At the PBEsol ΔSCF on r2SCAN+rVV10 geometries level, a Ta atom (in F5Ta; bonded to 5 F, and to Cl of the surface) of reacted TaF5 (turned into ClF5Ta (with Cl from the slab, on Si)) on chlorine-passivated Si(100)-2×1 surface with a single Cl on every dimer atom (areal coverage of 0.85 per square nanometer) (remark: its lab check passed, but had no case like this; its calibration, in a metal, may not carry over; other products may be lower; less sure, as electrons probably drifted into a level that the hole pulls down; less sure for a transition metal in a compound) shows a Ta 4f7/2 BE (vs. E_vac of the adsorbate-free surface, one-point calibration to experiment) of 32.80 eV.
At the RPBE ΔSCF on r2SCAN+rVV10 geometries level, a Ta atom (in Cl4Ta; bonded to 4 Cl, and to 3 Pt of the surface) of the adsorbed product of the step TaCl5 → TaCl4* + Cl* on clean (111) surface of platinum (areal coverage of 0.94 per square nanometer) (remark: its lab check passed, but had no case like this; the program warned about the relaxation's electronic state; its calibration, in a metal, may not carry over; the product may have lower forms; less sure for a transition metal in a compound) shows a Ta 4f7/2 core-level binding energy relative to EF (calibrated against one experimental peak) of 24.48 eV.
At the r2SCAN ΔSCF on r2SCAN+rVV10 geometries level, a surface Ta atom (bonded to H and 10 Ta, and to C of the adsorbate; 0.1 Å above the adsorbate-free surface's top heavy atom; one of 3 alike) beside the adsorbed product of the step Et* → CH2=CH2* + H* (earlier: Et is adsorbed alone) on clean (110) surface of tantalum (areal coverage of 0.81 per square nanometer) (remark: the product may have lower forms) shows a Ta 4f7/2 core-level binding energy relative to EF (calibrated against one experimental peak) of 22.16 eV, a XPS chemical shift of Ta 4f7/2 from the substrate component of 0.60 eV, a ΔBE_initial(Ta 4f7/2) vs. substrate peak of 0.65 eV and a Ta 4f7/2 core-level shift from the substrate line (final-state part only) of -0.05 eV.
At the r2SCAN ΔSCF on r2SCAN+rVV10 geometries level, a Ta atom (in Cl3H2NTa; bonded to N and 3 Cl, and to 2 O of the surface) of the adsorbed product of the step O-TaCl4* + NH3 → O-TaCl3(NH2)* + HCl (earlier: TaCl5 binds at O-H and loses Cl as HCl) on low-cristobalite SiO₂ (101) facet terminated by single silanols at 4.9/nm² (areal coverage of 0.61 per square nanometer) (remark: its lab check passed, but had no case like this; its calibration, in a metal, may not carry over; the product may have lower forms; less sure for a transition metal in a compound) shows a Ta 4f7/2 BE (vs. E_vac of the adsorbate-free surface, one-point calibration to experiment) of 32.72 eV.
According to PBEsol ΔSCF on r2SCAN+rVV10 geometries, a surface Ta atom (bonded to 6 O; 3.8 Å below the adsorbate-free surface's top heavy atom) beside intact adsorbed MoO2Cl2 on a-Ta₂O₅ (4.7 OH/nm²) (areal coverage of 0.79 per square nanometer) (remark: its lab check passed, but had no case like this; one small patch, and a learned potential made the glass; the surface is metastable, as it has a lower form; its calibration, in a metal, may not carry over; less sure for a transition metal in a compound) has a Ta 4f7/2 BE (vs. E_vac of the adsorbate-free surface, one-point calibration to experiment) of 30.37 eV.
According to r2SCAN ΔSCF on r2SCAN+rVV10 geometries, a Ta atom (bonded to 4 N, and to O of the surface) of intact adsorbed Ta(NtBu)(NMe2)3 on hydroxylated alpha-phase Al₂O₃ (0001) with 15.3 × 10¹⁴ bridging OH groups per cm² (areal coverage of 0.73 per square nanometer) (remark: its lab check passed, but had no case like this; its calibration, in a metal, may not carry over; less sure for a transition metal in a compound) has a Ta 4f7/2 BE (vs. E_vac of the adsorbate-free surface, one-point calibration to experiment) of 28.52 eV.
At the r2SCAN ΔSCF on r2SCAN+rVV10 geometries level, a surface Ta atom (bonded to 5 N, and to N of the adsorbate; 0.4 Å below the adsorbate-free surface's top heavy atom; one of 2 alike) beside intact adsorbed W(NtBu)2(NMe2)2 on clean, distorted cubic TaN(100) surface (areal coverage of 0.65 per square nanometer) (remark: its lab check passed, but had no case like this; the thin slab distorts; the surface is metastable, as it has a lower form; the slab is probably too thin, so it may be 0.4 eV off; its calibration, in a metal, may not carry over; at best metastable, as a reacted form is lower; a bond of the surface opens) shows a Ta 4f7/2 core-level binding energy relative to EF (calibrated against one experimental peak) of 23.89 eV.
According to PBEsol ΔSCF on r2SCAN+rVV10 geometries, a Ta atom (in H7N3Ta; bonded to 3 N, and to 2 N of the surface) of the adsorbed product of the step N-H* + N-Ta(NH2)4* → (N)2Ta(NH2)3* + NH3 (earlier: TaCl5 binds at N-H and loses Cl as HCl, then NH3 replaces the grafted group's Cl with NH2, releasing HCl (four times)) on AlN(101̄0) surface with every topmost Al capped by one NH₂ and every topmost N by one H (areal coverage of 1.08 per square nanometer) (remark: its lab check passed, but had no case like this; one NH2 had gained or lost an atom beforehand, which the equation doesn't show; its calibration, in a metal, may not carry over; the product may have lower forms; less sure for a transition metal in a compound) has a Ta 4f7/2 BE (vs. E_vac of the adsorbate-free surface, one-point calibration to experiment) of 27.93 eV.
According to r2SCAN ΔSCF on r2SCAN+rVV10 geometries, a Ta atom (in C8H24N4Ta; bonded to 4 N, and to O of the surface) of the adsorbed product of the step O-H* + Ta(NMe2)5 → O-Ta(NMe2)4* + HNMe2 on hydroxylated anatase TiO2(001), with 4.7 terminal OH per nm² (coverage 0.78 per nm²) (remark: its lab check passed, but had no case like this; the real surface's full reconstruction is left out; its calibration, in a metal, may not carry over; the product may have lower forms; less sure for a transition metal in a compound) has a Ta 4f7/2 BE (vs. E_vac of the adsorbate-free surface, one-point calibration to experiment) of 30.45 eV.
According to r2SCAN ΔSCF on r2SCAN+rVV10 geometries, a Ta atom (in C8H24N4Ta; bonded to 4 N, and to Ge of the surface) of the adsorbed product of the step Ta(NMe2)5 → Ta(NMe2)4* + NMe2* on pristine p(2×2)-reconstructed Ge(100) with buckled dimers (areal coverage of 0.78 per square nanometer) (remark: its lab check passed, but had no case like this; its calibration, in a metal, may not carry over; the product may have lower forms; less sure, as electrons probably drifted into a level that the hole pulls down; less sure for a transition metal in a compound) has a Ta 4f7/2 BE (vs. E_vac of the adsorbate-free surface, one-point calibration to experiment) of 29.65 eV.
According to RPBE ΔSCF on r2SCAN+rVV10 geometries, a Ta atom (in C12H29N3Ta; bonded to 3 N, and to N of the surface) of the adsorbed product of the step Ta(NtBu)(NEt2)3 → Ta(NtBu)(NEt2)2* + NEt2* on clean TiN(100) surface (areal coverage of 0.86 per square nanometer) (remark: its lab check passed, but had no case like this; its calibration, in a metal, may not carry over; the product may have lower forms; less sure for a transition metal in a compound) has a Ta 4f7/2 core-level binding energy relative to EF (calibrated against one experimental peak) of 23.83 eV.